Simulation summary

Ag5 Te4 [P-1, no. 2]; DFT (r2SCAN); ρλ along the worst axis 57.3 ×10⁻¹⁶ Ω m²